formula & symmetry & case & theory & result \\
\hline
Cu2ZnGeTe4 & I-4, tetragonal & - & scattering in proportion to the density of states in r2SCAN with spin-orbit coupling & thermopower of the undoped material at 600 K with DOS-proportional scattering -35 μV K⁻¹; Seebeck coefficient at 600 K and an electron concentration of 10²⁰ cm⁻³ with a scattering rate proportional to the density of states -35 μV K⁻¹; p-type Seebeck coefficient S (10²⁰ cm⁻³, 600 K, DOS-proportional scattering) 14 μV K⁻¹ \\
RbLiCd2Bi2 & P-3m1, trigonal & temperature: 600 & scattering in proportion to the density of states in r2SCAN with spin-orbit coupling & thermopower of the undoped material at 600 K with DOS-proportional scattering -78 μV K⁻¹ \\